{"formula": "Co3 Ni4 Pd1", "sg": "P2/m, monoclinic", "xc": "EAM (force field)", "G_VRH [GPa]": 64.70, "Young's modulus (Voigt–Reuss–Hill average) [GPa]": 172.4, "Poisson's ratio (Voigt–Reuss–Hill average)": 0.333, "longitudinal wave velocity of the polycrystalline aggregate [km/s]": 5.269, "transverse elastic wave velocity in the polycrystal [km/s]": 2.638, "Θ_D (elastic) [K]": 389.6}
{"formula": "Al1 Ni6 Zr1", "sg": "P4/mmm, tetragonal", "xc": "MACE-MPA-0 (machine-learned potential)", "G_VRH [GPa]": 79.05, "Young's modulus (Voigt–Reuss–Hill average) [GPa]": 206.1, "elastic stiffness constant C11 [GPa]": 287.9, "elastic stiffness constant C12 [GPa]": 93.31, "elastic stiffness constant C13 [GPa]": 139.7, "elastic stiffness constant C33 [GPa]": 250.4}
{"formula": "Co1 In1 V2", "sg": "Immm, orthorhombic", "xc": "PET-OMat-S (machine-learned potential)", "G_VRH [GPa]": 63.81, "Young's modulus (Voigt–Reuss–Hill average) [GPa]": 167.7, "Poisson's ratio (Voigt–Reuss–Hill average)": 0.314, "longitudinal wave velocity of the polycrystalline aggregate [km/s]": 5.423, "transverse elastic wave velocity in the polycrystal [km/s]": 2.823, "Θ_D (elastic) [K]": 387.6}
{"formula": "Au2 Ge1 Mg1 S4", "sg": "Pmn2_1, orthorhombic", "xc": "PET-OMat-S (machine-learned potential)", "G_VRH [GPa]": 7.91, "Young's modulus (Voigt–Reuss–Hill average) [GPa]": 19.94, "Poisson's ratio (Voigt–Reuss–Hill average)": 0.260, "longitudinal wave velocity of the polycrystalline aggregate [km/s]": 2.141, "transverse elastic wave velocity in the polycrystal [km/s]": 1.219, "Θ_D (elastic) [K]": 139.6}
{"formula": "Cl6 Ga1 Sb1", "sg": "R-3, rhombohedral", "xc": "SevenNet-0 (machine-learned potential)", "G_VRH [GPa]": 14.79, "Young's modulus (Voigt–Reuss–Hill average) [GPa]": 33.78, "elastic stiffness constant C11 [GPa]": 30.95, "elastic stiffness constant C12 [GPa]": -0.89, "elastic stiffness constant C13 [GPa]": 11.32, "elastic stiffness constant C33 [GPa]": 45.67}
{"formula": "Au1 Pt3 Sb8", "sg": "R-3, rhombohedral", "xc": "PET-MAD-S 1.6 (machine-learned potential)", "G_VRH [GPa]": 44.68, "Young's modulus (Voigt–Reuss–Hill average) [GPa]": 114.9, "elastic stiffness constant C11 [GPa]": 146.0, "elastic stiffness constant C12 [GPa]": 58.86, "elastic stiffness constant C13 [GPa]": 62.39, "elastic stiffness constant C33 [GPa]": 147.4}
{"formula": "Cu5 Ta1", "sg": "Cmmm, orthorhombic", "case": "on the lattice of TaRh5", "xc": "MACE-MPA-0 (machine-learned potential)", "G_VRH [GPa]": 32.30, "Young's modulus (Voigt–Reuss–Hill average) [GPa]": 85.79, "Poisson's ratio (Voigt–Reuss–Hill average)": 0.328, "longitudinal wave velocity of the polycrystalline aggregate [km/s]": 3.660, "transverse elastic wave velocity in the polycrystal [km/s]": 1.852, "Θ_D (elastic) [K]": 252.6}
{"formula": "YSeO3F", "sg": "P-1", "xc": "SevenNet-l3i5+D3(BJ) (machine-learned potential)", "G_VRH [GPa]": 18.44, "Young's modulus (Voigt–Reuss–Hill average) [GPa]": 48.47, "Poisson's ratio (Voigt–Reuss–Hill average)": 0.314, "longitudinal wave velocity of the polycrystalline aggregate [km/s]": 4.190, "transverse elastic wave velocity in the polycrystal [km/s]": 2.180, "Θ_D (elastic) [K]": 283.8}
{"formula": "Ba1 Fe1 Ni1 P2", "sg": "F222, orthorhombic", "xc": "MACE-MPA-0 (machine-learned potential)", "G_VRH [GPa]": 49.48, "Young's modulus (Voigt–Reuss–Hill average) [GPa]": 126.0, "Poisson's ratio (Voigt–Reuss–Hill average)": 0.274, "longitudinal wave velocity of the polycrystalline aggregate [km/s]": 5.280, "transverse elastic wave velocity in the polycrystal [km/s]": 2.948, "Θ_D (elastic) [K]": 370.8}
{"formula": "In1 Ir1 Li2", "sg": "I4/mmm, tetragonal", "xc": "PET-OMat-S (machine-learned potential)", "G_VRH [GPa]": 20.42, "Young's modulus (Voigt–Reuss–Hill average) [GPa]": 55.80, "elastic stiffness constant C11 [GPa]": 117.7, "elastic stiffness constant C12 [GPa]": 111.2, "elastic stiffness constant C13 [GPa]": 50.16, "elastic stiffness constant C33 [GPa]": 60.67}
{"formula": "Mo2 N1 V1", "sg": "P6_3/mmc, hexagonal", "xc": "SevenNet-0 (machine-learned potential)", "G_VRH [GPa]": 37.26, "Young's modulus (Voigt–Reuss–Hill average) [GPa]": 107.6, "elastic stiffness constant C11 [GPa]": 418.4, "elastic stiffness constant C12 [GPa]": 330.0, "elastic stiffness constant C13 [GPa]": 226.0, "elastic stiffness constant C33 [GPa]": 459.5}
{"formula": "Al3 O2 Y6", "sg": "I4/mmm, tetragonal", "case": "on the lattice of Y6In3O2", "xc": "SevenNet-l3i5 (machine-learned potential)", "G_VRH [GPa]": 16.81, "Young's modulus (Voigt–Reuss–Hill average) [GPa]": 45.72, "elastic stiffness constant C11 [GPa]": 97.19, "elastic stiffness constant C12 [GPa]": 68.46, "elastic stiffness constant C13 [GPa]": 29.27, "elastic stiffness constant C33 [GPa]": 67.18}
{"formula": "Cu1 Si2 Sr1", "sg": "Cmcm, orthorhombic", "xc": "SevenNet-0 (machine-learned potential)", "G_VRH [GPa]": 20.64, "Young's modulus (Voigt–Reuss–Hill average) [GPa]": 56.09, "Poisson's ratio (Voigt–Reuss–Hill average)": 0.358, "longitudinal wave velocity of the polycrystalline aggregate [km/s]": 4.594, "transverse elastic wave velocity in the polycrystal [km/s]": 2.158, "Θ_D (elastic) [K]": 269.1}
{"formula": "In6PAs2Sb3", "sg": "P1", "xc": "PET-MAD-S 1.6 (machine-learned potential)", "G_VRH [GPa]": 22.84, "Young's modulus (Voigt–Reuss–Hill average) [GPa]": 59.42, "Poisson's ratio (Voigt–Reuss–Hill average)": 0.301, "empirically estimated Vickers hardness [GPa]": 3.449, "longitudinal wave velocity of the polycrystalline aggregate [km/s]": 3.817, "transverse elastic wave velocity in the polycrystal [km/s]": 2.037}
{"formula": "YLuFe2In4", "sg": "Amm2", "xc": "MACE-MPA-0 (machine-learned potential)", "G_VRH [GPa]": 30.00, "Young's modulus (Voigt–Reuss–Hill average) [GPa]": 78.88, "Poisson's ratio (Voigt–Reuss–Hill average)": 0.315, "longitudinal wave velocity of the polycrystalline aggregate [km/s]": 3.714, "transverse elastic wave velocity in the polycrystal [km/s]": 1.932, "Θ_D (elastic) [K]": 231.3}
{"formula": "Al1 Sc1 Se4 Sr1", "sg": "P4/nbm, tetragonal", "xc": "MACE-MPA-0 (machine-learned potential)", "G_VRH [GPa]": 9.98, "Young's modulus (Voigt–Reuss–Hill average) [GPa]": 26.75, "elastic stiffness constant C11 [GPa]": 40.05, "elastic stiffness constant C12 [GPa]": 24.45, "elastic stiffness constant C13 [GPa]": 12.54, "elastic stiffness constant C33 [GPa]": 75.87}
{"formula": "Hf1 Mg1 Ti3 Zr3", "sg": "P3m1, trigonal", "xc": "PET-MAD-S 1.6 (machine-learned potential)", "G_VRH [GPa]": 24.06, "Young's modulus (Voigt–Reuss–Hill average) [GPa]": 65.69, "elastic stiffness constant C11 [GPa]": 113.7, "elastic stiffness constant C12 [GPa]": 76.25, "elastic stiffness constant C13 [GPa]": 51.41, "elastic stiffness constant C33 [GPa]": 144.6}
{"formula": "BeCu2SnTe4", "sg": "I-4", "xc": "PET-MAD-S 1.6 (machine-learned potential)", "G_VRH [GPa]": 22.65, "Young's modulus (Voigt–Reuss–Hill average) [GPa]": 58.97, "elastic stiffness constant C11 [GPa]": 68.13, "elastic stiffness constant C12 [GPa]": 41.29, "elastic stiffness constant C13 [GPa]": 39.95, "elastic stiffness constant C33 [GPa]": 67.20}
{"formula": "Pt1 Rh2 Y3", "sg": "P4/mmm, tetragonal", "xc": "PET-OMAD-S (machine-learned potential)", "G_VRH [GPa]": 34.16, "Young's modulus (Voigt–Reuss–Hill average) [GPa]": 92.99, "elastic stiffness constant C11 [GPa]": 148.9, "elastic stiffness constant C12 [GPa]": 93.00, "elastic stiffness constant C13 [GPa]": 92.35, "elastic stiffness constant C33 [GPa]": 149.8}
{"formula": "Al1 Cl6 Cs2 Tl1", "sg": "Fm-3m, cubic", "xc": "DFT-PBEsol", "G_VRH [GPa]": 8.67, "Young's modulus (Voigt–Reuss–Hill average) [GPa]": 23.13, "elastic stiffness constant C11 [GPa]": 49.14, "elastic stiffness constant C12 [GPa]": 10.27, "elastic stiffness constant C44 [GPa]": 4.70}
{"formula": "Mo6 Ni1 Ta2", "sg": "C2/m, monoclinic", "xc": "PET-OMat-S (machine-learned potential)", "G_VRH [GPa]": 73.90, "Young's modulus (Voigt–Reuss–Hill average) [GPa]": 199.6, "Poisson's ratio (Voigt–Reuss–Hill average)": 0.350, "longitudinal wave velocity of the polycrystalline aggregate [km/s]": 5.256, "transverse elastic wave velocity in the polycrystal [km/s]": 2.524, "Θ_D (elastic) [K]": 336.4}
{"formula": "LaAuZnSb2", "sg": "P3m1", "xc": "PET-OMat-S (machine-learned potential)", "G_VRH [GPa]": 23.85, "Young's modulus (Voigt–Reuss–Hill average) [GPa]": 61.75, "elastic stiffness constant C11 [GPa]": 95.51, "elastic stiffness constant C12 [GPa]": 34.21, "elastic stiffness constant C13 [GPa]": 33.66, "elastic stiffness constant C33 [GPa]": 64.75}
{"formula": "In2 N1 Ti6", "sg": "P4/mmm, tetragonal", "xc": "PET-OMat-S (machine-learned potential)", "G_VRH [GPa]": 47.28, "Young's modulus (Voigt–Reuss–Hill average) [GPa]": 125.5, "elastic stiffness constant C11 [GPa]": 173.9, "elastic stiffness constant C12 [GPa]": 106.1, "elastic stiffness constant C13 [GPa]": 98.15, "elastic stiffness constant C33 [GPa]": 142.2}
{"formula": "Al2 Co1 Hf2 Ir2 Ni1", "sg": "P-4m2, tetragonal", "xc": "PET-OMat-S (machine-learned potential)", "G_VRH [GPa]": 51.15, "Young's modulus (Voigt–Reuss–Hill average) [GPa]": 140.6, "elastic stiffness constant C11 [GPa]": 273.8, "elastic stiffness constant C12 [GPa]": 116.7, "elastic stiffness constant C13 [GPa]": 168.6, "elastic stiffness constant C33 [GPa]": 221.6}
{"formula": "Pt2Ni2Ge3Si", "sg": "Pm", "xc": "PET-OMat-S (machine-learned potential)", "G_VRH [GPa]": 50.85, "Young's modulus (Voigt–Reuss–Hill average) [GPa]": 135.8, "Poisson's ratio (Voigt–Reuss–Hill average)": 0.335, "longitudinal wave velocity of the polycrystalline aggregate [km/s]": 4.434, "transverse elastic wave velocity in the polycrystal [km/s]": 2.207, "Θ_D (elastic) [K]": 299.1}
{"formula": "AgSbS", "sg": "Pnma", "xc": "SevenNet-l3i5 (machine-learned potential)", "G_VRH [GPa]": 9.82, "Young's modulus (Voigt–Reuss–Hill average) [GPa]": 27.38, "Poisson's ratio (Voigt–Reuss–Hill average)": 0.395, "longitudinal wave velocity of the polycrystalline aggregate [km/s]": 3.251, "transverse elastic wave velocity in the polycrystal [km/s]": 1.356, "Θ_D (elastic) [K]": 152.0}
{"formula": "RhAsS", "sg": "Pmn21", "xc": "PET-MAD-S 1.6 (machine-learned potential)", "G_VRH [GPa]": 78.21, "Young's modulus (Voigt–Reuss–Hill average) [GPa]": 198.3, "Poisson's ratio (Voigt–Reuss–Hill average)": 0.268, "longitudinal wave velocity of the polycrystalline aggregate [km/s]": 5.977, "transverse elastic wave velocity in the polycrystal [km/s]": 3.367, "Θ_D (elastic) [K]": 435.1}
{"formula": "Au2 Ge2 Np1", "sg": "I4/mmm, tetragonal", "xc": "MACE-MPA-0 (machine-learned potential)", "remark": "not the ground state", "G_VRH [GPa]": 19.31, "Young's modulus (Voigt–Reuss–Hill average) [GPa]": 54.14, "elastic stiffness constant C11 [GPa]": 108.4, "elastic stiffness constant C12 [GPa]": 73.49, "elastic stiffness constant C13 [GPa]": 84.73, "elastic stiffness constant C33 [GPa]": 140.2}
{"formula": "N4 Sc2 Sn1 Zn1", "sg": "Pm, monoclinic", "xc": "PET-OMAD-S (machine-learned potential)", "G_VRH [GPa]": 46.93, "Young's modulus (Voigt–Reuss–Hill average) [GPa]": 126.4, "Poisson's ratio (Voigt–Reuss–Hill average)": 0.347, "longitudinal wave velocity of the polycrystalline aggregate [km/s]": 6.345, "transverse elastic wave velocity in the polycrystal [km/s]": 3.072, "Θ_D (elastic) [K]": 428.8}
{"formula": "Co2 Ni6 Pd1", "sg": "C2/m, monoclinic", "xc": "MACE-MPA-0 (machine-learned potential)", "G_VRH [GPa]": 96.75, "Young's modulus (Voigt–Reuss–Hill average) [GPa]": 251.2, "Poisson's ratio (Voigt–Reuss–Hill average)": 0.298, "longitudinal wave velocity of the polycrystalline aggregate [km/s]": 6.037, "transverse elastic wave velocity in the polycrystal [km/s]": 3.237, "Θ_D (elastic) [K]": 476.6}
{"formula": "B1 Mn3", "sg": "I-42m, tetragonal", "xc": "MACE-MPA-0 (machine-learned potential)", "G_VRH [GPa]": 132.4, "Young's modulus (Voigt–Reuss–Hill average) [GPa]": 331.8, "elastic stiffness constant C11 [GPa]": 353.9, "elastic stiffness constant C12 [GPa]": 200.6, "elastic stiffness constant C13 [GPa]": 121.9, "elastic stiffness constant C33 [GPa]": 415.4}
{"formula": "Pd1 S1 Sn1", "sg": "Pca2_1, orthorhombic", "xc": "DFT-r2SCAN", "G_VRH [GPa]": 50.64, "Young's modulus (Voigt–Reuss–Hill average) [GPa]": 130.8, "Poisson's ratio (Voigt–Reuss–Hill average)": 0.291, "longitudinal wave velocity of the polycrystalline aggregate [km/s]": 4.866, "transverse elastic wave velocity in the polycrystal [km/s]": 2.642}